Simulation summary

1. c-boron nitride, hydrogen interstitial defect next to a substitutional magnesium impurity at the boron site, charge +1, spin 1/2, about Cs symmetry, nucleus: N with 4 B at 1.55 to 1.57 Å, 2.36 Å from the atom with the most spin, mean of 2 alike: HSE06 (remark: probably depends on the cell's size) a_iso(¹⁴N) 3.67 MHz, axial part b of the ¹⁴N hyperfine interaction (A∥ = a_iso + 2b) 3.98 MHz, CQ(¹⁴N) 0.49 MHz, quadrupolar asymmetry parameter ηQ 0.09, site spin magnetisation (Voronoi-cell integration) 0.061 electrons, s contribution to the site's PAW-sphere spin magnetisation 0.002 electrons
2. gallium(III) nitride, rhodium interstitial defect, charge +1, spin 1, about C3v symmetry, nucleus: N with 4 Ga at 1.94 to 2.05 Å and 1 Rh at 2.42 Å, 2.42 Å from the atom with the most spin, mean of 3 alike: HSE06 a_iso(¹⁴N) 18.8 MHz, axial part b of the ¹⁴N hyperfine interaction (A∥ = a_iso + 2b) 2.37 MHz, CQ(¹⁴N) -0.58 MHz, quadrupolar asymmetry parameter ηQ 0.58, site spin magnetisation (Voronoi-cell integration) 0.091 electrons, s contribution to the site's PAW-sphere spin magnetisation 0.013 electrons
3. aluminum nitride, substitutional sulfur impurity at the nitrogen site next to a substitutional gallium impurity at the aluminum site, charge 0, spin 1/2, about Cs symmetry, nucleus: N with 3 Al at 1.86 to 1.88 Å and 1 Ga at 1.97 Å, 1.97 Å from the atom with the most spin: PBEsol on HSE06 geometries a_iso(¹⁴N) 41.4 MHz, axial part b of the ¹⁴N hyperfine interaction (A∥ = a_iso + 2b) 2.37 MHz, CQ(¹⁴N) 1.11 MHz, site spin magnetisation (Voronoi-cell integration) 0.062 electrons
4. Si2N2O (Cmc21), C on N's site next to C on N's site, charge 0, spin 1, about C1 symmetry, nucleus: N with 3 Si at 1.72 to 1.73 Å, 2.83 Å from the atom with the most spin: DD-PBE0 on HSE06 geometries a_iso(¹⁴N) 3.81 MHz, axial part b of the ¹⁴N hyperfine interaction (A∥ = a_iso + 2b) 0.78 MHz, CQ(¹⁴N) -2.18 MHz, site spin magnetisation (Voronoi-cell integration) 0.029 electrons